First-principles data

According to r2SCAN meta-GGA, Ta2TiW3Mo10 in Pmmm, no. 47 has a volume of 15.9 Å³ per atom.

At the PET-OMat-S+D3(BJ) (machine-learned potential) level, titanium dibromide in Cm, no. 8 shows a volume of 22.3 Å³ per atom.